Computed values

We ran rev-vdW-DF2 on an ordered monolayer of the amine C18H39N (R-NH2 → RNH2*, R = octadecyl) on bare tetragonal SrTiO3(001), TiO2-ended (remark: not checked against measurements; a small difference, which magnifies errors) and found that its grafting energy per additional molecule between grafting densities of 3.30 and 4.95 nm⁻² (negative = favourable) is -2.2 eV.
When the reaction Mo2N(s) + MoO2Cl2(g) → MoCl2(s) + MoO2(s) + MoN(s) is calculated with rev-vdW-DF2 (remark: this method missed its lab check, putting depositions too far uphill), the ZPE-uncorrected reaction energy (electronic energies only) is -2.44 eV, the free energy change of the reaction at 200 °C, 1 bar of each gas is -1.18 eV, the free energy change of the reaction at 300 °C, 1 bar of each gas is -0.93 eV and the free energy change of the reaction at 400 °C, 1 bar of each gas is -0.69 eV.